Calculations on triclinic Li2Y14IrO14I7Br12 (P-1) with r2SCAN meta-GGA yield a volume of 24.2 Å³ per atom.
Calculations on orthorhombic BaMg4Ga (Pmma) with r2SCAN meta-GGA yield a shear modulus of 20 GPa and a Young's modulus of 49 GPa.
With r2SCAN meta-GGA, we obtain for TiMo3C4 (R3m) a formation energy of -0.35 eV per atom.
Calculations on the (001) surface of Ni8C (C2/m) with DFT (PBEsol) yield a surface energy of 1.07 J/m².
Calculations on trigonal Hf12Al4C7 (P-3m1) with r2SCAN meta-GGA yield a shear modulus of 114 GPa and a Young's modulus of 278 GPa.
Calculations on tetragonal Hf5Si3 (I4/mcm) with r2SCAN meta-GGA yield a calculated band gap of 0.00 eV.
With r2SCAN+rVV10, we obtain for triclinic Cs2HgBe11NiHf12Te12 (P1) a bulk modulus of 38 GPa.
With r2SCAN meta-GGA, we obtain for trigonal BiGeSbO6 (11-22) (P312) a surface energy of 0.92 J/m².
Calculations on a neutral copper vacancy in orthorhombic Ti3CuAu2 (Pmma) with r2SCAN meta-GGA yield a change of the net moment by a vacancy of 0.45 μB.
Calculations on W2SiS6 (P2) with HSE06 hybrid DFT yield a calculated band gap of 2.23 eV.
Calculations on orthorhombic CsAgSiTe3 (Cmcm) with r2SCAN+rVV10 yield a net magnetic moment of 0.00 μB per atom.
Calculations on orthorhombic MgIrZn (Imma) with r2SCAN meta-GGA yield a bulk modulus of 140 GPa.
Calculations on orthorhombic Sc2Fe2RuAl (Cmcm) with r2SCAN meta-GGA yield a formation energy of -0.37 eV per atom.
Calculations on tetragonal K2Li4Au3 (I4/mmm) (elements: metals) with r2SCAN meta-GGA yield an energy of the cheapest swap of two unlike atoms of -0.80 eV.
Calculations on rhombohedral NaLiLa4Co2O12 (R-3) with HSE06 hybrid DFT yield a calculated band gap of 1.89 eV.
With r2SCAN+rVV10, we obtain for NaGaSb2 (P42/mnm) a calculated band gap of 0.33 eV.
Calculations on Na17BaMg18RhBi17 (Cm) with r2SCAN+rVV10 yield a bulk modulus of 28 GPa.
With r2SCAN meta-GGA, we obtain for SnGe4O9 (C2) a calculated band gap of 3.84 eV.
With r2SCAN+rVV10, we obtain for rhombohedral Tl2NbSe2 (R3m) a net magnetic moment of 0.00 μB per atom.
Calculations on orthorhombic Hf2Si2AsTe (Pmma) with r2SCAN meta-GGA yield a formation energy of -0.72 eV per atom.
Calculations on tetragonal Co5GeB2 (I4/mcm) with r2SCAN meta-GGA yield a volume of 9.6 Å³ per atom.
With r2SCAN+rVV10, we obtain for a neutral tellurium vacancy in triclinic K2Sr14Ge3Te9 (P1) (Te-rich limit) a formation energy of 4.46 eV.
Calculations on tetragonal CdBe3Te4 (102) (I-42m) with r2SCAN+rVV10 yield an ionization potential of 5.55 eV.
With r2SCAN meta-GGA, we obtain for rhombohedral ScTi2Tc4 (10-14) (R-3m) a work function of 4.07 eV.
With HSE06 hybrid DFT, we obtain for monoclinic MnSn2O5 (Cc) a largest atomic moment of 4.05 μB, a magnetisation of 0.00 T and a lead of parallel spins over the best other order of -10 meV per magnetic atom.
With r2SCAN meta-GGA, we obtain for tetragonal BaSc2O (P-4m2) (NM calculation) a density of 3.45 g/cm³, a cohesive energy of 4.73 eV/atom and a states at Fermi level of 1.058 per eV per atom.
With r2SCAN meta-GGA, we obtain for monoclinic Li4Sc3Zr7Ir8Cu3Sn6Sb4 (Pm) a density of 9.55 g/cm³ and a cohesive energy of 5.30 eV/atom.
Calculations on orthorhombic Zn5O4S (Cmc21) with r2SCAN meta-GGA yield a formation energy of -1.46 eV per atom.
Calculations on rhombohedral Sc4Hf3ZrFe16 (21-31) (R3m) with r2SCAN meta-GGA yield a surface energy of 2.44 J/m².
Calculations on rhombohedral Ca2Ir5Ga2 (R-3m) with r2SCAN meta-GGA yield a shear modulus of 78 GPa and a Young's modulus of 203 GPa.
With r2SCAN meta-GGA, we obtain for tetragonal Ba2CaZn2 (001) (I4/mmm) an adsorption energy of whole N2 in r2SCAN of -0.91 eV.
With r2SCAN meta-GGA, we obtain for rhombohedral Zr3Bi2N2 (R-3m) a volume of 19.4 Å³ per atom.